- reaction of GeH4 with HBr to form GeH3Br and H2 in the gas phase: ωB97X-D3(BJ) d(Ge–Br) of the new bond in the first product 2.30 angstrom, MBO(Ge–Br) for the new bond in the first product 1.01, Hirshfeld charge of Ge in the first product 0.30 e, internuclear distance R(H–H) of the bond created in the second product 0.76 angstrom, Mayer bond index for the second product's new H-H bond 1.00
- Si(OH)3-C2H5 cluster (modelling a low-k film, as deposited or after a plasma) undergoing H3O⁺-assisted hydrolysis of its Si-C bond in water, 3 added explicit waters, c(etchant) = 1 mol/L, direct no-adduct path instead of the lowest path located: LC-ωPBE-D3(BJ)/SMD//B3LYP-D4 (remark: this method missed its lab check; probably too high, as the hydronium must stay beside the bond) Gibbs energy of activation at 25 °C taken as the largest increase from the reactants or any preceding minimum 200.1 kJ/mol
- aqueous oxidation of the Si(OH)2-Si back bond at an edge site of an H-capped Si10 cluster modelling silicon (100), by H2O2 with F⁻, stepwise oxidation mechanism, with 3 additional explicit waters, etchant as a preformed complex at 1 M: r²SCAN-D4/SMD//B3LYP-D4 (remark: this method missed its lab check; the change with temperature is unreliable) log10 of the Eyring rate constant per bond (s⁻¹) at 80 °C and 1 M preassociated etchant 6.4
- a single Mo adatom at a close-packed step, with Ni in every second site of its edge, of Mo(110): DFT (PBEsol) (remark: the same calculation in r2SCAN+rVV10 missed its lab check on barriers; the adatom is metastable, as it's lower once it enters or rearranges the surface; a lower route may have been missed; the added element's arrangement is assumed) hopping barrier for interlayer transport down the step, measured from the upper-edge site 1.232 eV
- 3C-SiC, Si interstitial (Si_i), 3C polytype, charge 0, C2v symmetry, local vibrational mode: the 4th highest of 4, mostly of atoms other than the defect's Si, in a phonon gap: r2SCAN meta-GGA greater of the fractional contributions to the mode kinetic energy from the 2 C neighbours 2.00 Å away from the Si of the defect 0.35, mode KE fraction on one C at 2.00 Å from defect Si (lower of 2 values) 0.27, E_kin(atom)/E_kin(mode) for Si at 2.39 Å from the defect's Si (higher ratio of 2 such atoms) 0.05, kinetic energy distribution (KED) fraction of the mode for Si at 2.39 Å from the defect Si (lower-share atom of 2) 0.04
- La-doped monoclinic ZrO2 (P21/c) with La on 12.5% of cation sites and charge-compensating vacancies on 3.12% of O sites, epitaxially strained to the (001) plane of the polar phase at 0% biaxial strain, in its own lowest-energy orientation, single Zr28La4O62 SQS: DFT (PBEsol) (remark: not checked against measurements; the polar phase is strongly distorted) relative energy with respect to the ferroelectric Pca2_1 film -0.5 meV per formula unit
- elementary step SiH2Cl2* → SiHCl2* + H* on NiSi(111) (Ni/Si termination, CH2CHCH2 precoverage 1.7 nm⁻²), slab cell with a surface area of 1.16 nm²: RPBE//rev-vdW-DF2 (remark: not checked against measurements) reaction energy with each species adsorbed separately -1.15 eV
- N_O with added H near the a-HfO2/a-In2O3 interface, at a depth of 5.5 Å in amorphous In2O3 from interface 1: TASK (remark: one site in one model; a metastable level in HSE06; the glass itself may hold the carrier; the passivant doesn't stay bonded at the defect; includes a wider rearrangement of the stack; an unsure charge correction; the same calculation in HSE06 missed its lab check) trap energy E_T − E_V for the +4/+2 transition, with respect to the a-In2O3 valence band 1.80 eV
- Mn diffusion in bulk Cu: r²SCAN+rVV10 (remark: the same calculation in r2SCAN missed its lab check) relative energy of substitutional Mn, referenced to the most stable Mn state there 0.00 eV, ΔE(Mn_Cu–V_Cu) vs. the lowest-energy Mn configuration there 1.23 eV
- uncovered (111) face of platinum, surface Pt atom (bonded to H and 9 Pt; 0.1 Å above the adsorbate-free surface's top heavy atom; one of 3 alike) beside the adsorbed product of the step N2H4 → NHNH2* + H* (N2H4 dissociates at a bond to H), at a coverage of 0.94/nm²: PBEsol ΔSCF on r²SCAN+rVV10 geometries (remark: the program warned about the relaxation's electronic state; the product may have lower forms) Pt 4f7/2 BE (vs. E_F, one-point calibration to experiment) 70.85 eV, Pt 4f7/2 relative binding energy (substrate line set to zero) -0.22 eV
- slab model of the monoclinic HfO2 (111) surface (P21/c, free-standing, 6 cation layers), clean surfaces, 2 La substituting for Hf and 1 O vacancy per 49 Å² cell, dopants in the surface cation layer: PBEsol on r²SCAN+rVV10 geometries (remark: not checked against measurements) reaction energy for La doping that consumes hexagonal La2O3 and yields monoclinic HfO2 -0.735 eV per La, change in vacuum-level offset upon doping (face nearer the dopants minus far face) -0.61 eV
- amorphous oxide of In and Zn in the atomic ratio 1:5, Zn atom (bonded to 4 O at 1.95 to 2.06 Å), melt-quench model no. 5, without defects: HSE06 on r²SCAN geometries (remark: such values missed their lab check; a learned potential made the glass) ⁶⁷Zn quadrupolar coupling constant C_Q 18.1 MHz